Calculated properties

Within PBEsol (partly with r²SCAN force constants) + T-matrix and Boltzmann transport, Si-site Er (ErSi) in beta-SiC (charge state -1, free-carrier scattering neglected) (remark: the same calculation in r2SCAN missed its lab check on dopants that give free carriers; the defect's scattering is probably a little low; from a small supercell, whose images affect the defect strongly) is found to have a kL (300 K, defect conc. 1e17 cm⁻³) of 478 W m⁻¹ K⁻¹, a lattice component of the thermal conductivity at 300 K with 1 × 10¹⁸ defects per cm³ of 452 W m⁻¹ K⁻¹, a κL at 300 K with 1 × 10¹⁹ defects/cm³ of 347 W m⁻¹ K⁻¹ and a kph (300 K, defect conc. 1e20 cm⁻³) of 157 W m⁻¹ K⁻¹.